First-principles data

With r²SCAN+rVV10, we obtain for C$_{14}$H$_{12}$BrClOS [P1, #1] an n-type DOS effective mass of 7.8 m₀, a CB effective density of states at 300 K of 5.5e+20 cm⁻³, a spacing of the two lowest CBs of 0.17 eV, a m$_h$ of 16 m₀, a valence-band density-of-states effective mass of 9.7 m₀ and an effective density of states in the valence band at 300 K of 7.6e+20 cm⁻³.

With r²SCAN+U+rVV10, we obtain for FePCl$_8$ [Pbcm, #57] an n-type DOS effective mass of 16 m₀, a CB effective density of states at 300 K of 1.7e+21 cm⁻³, a spacing of the two lowest conduction bands in the spin channel of the CBM of 0.00 eV, a m$_h$ of 4.7 m₀, a valence-band density-of-states effective mass of 7.6 m₀ and an effective density of states in the valence band at 300 K of 5.3e+20 cm⁻³.

With r²SCAN+rVV10, we obtain for C$_{17}$H$_{13}$NO [P-1, #2] an n-type DOS effective mass of 4.9 m₀, a CB effective density of states at 300 K of 2.7e+20 cm⁻³, a spacing of the two lowest CBs of 0.30 eV, a m$_h$ of 8.3 m₀, a valence-band density-of-states effective mass of 8.7 m₀ and an effective density of states in the valence band at 300 K of 6.4e+20 cm⁻³.

Calculations on C$_{15}$H$_{18}$N$_4$O$_3$ [P2$_1$, #4] with r²SCAN+rVV10 yield an n-type DOS effective mass of 18 m₀, a CB effective density of states at 300 K of 1.9e+21 cm⁻³, a spacing of the two lowest CBs of 0.00 eV, a m$_h$ of 9.7 m₀, a valence-band density-of-states effective mass of 6.5 m₀ and an effective density of states in the valence band at 300 K of 4.2e+20 cm⁻³.